Calculated properties

crystal & symmetry & system & method & result \\
\hline
GeSb$_{2}$STe$_{3}$ & R3m & - & r²SCAN & harmonic mean of the directional hole effective masses 0.094 m_0 \\
Li$_{8}$BC$_{7}$ & C2/m & two widely spaced dopants & PBEsol & net spin magnetic moment per cell 2 Bohr magnetons; largest atomic spin magnetic moment 0.135 Bohr magnetons; defect pairing energy (negative when pairing is favourable) -0.021 eV \\
InAlS3 & R32 & - & RPBE & theoretical band-gap energy 1.56 eV \\
LiIr3 & Imm2 & (100) surface, 8.0 Å film & optB88-vdW & theoretical band-gap energy 0.00 eV \\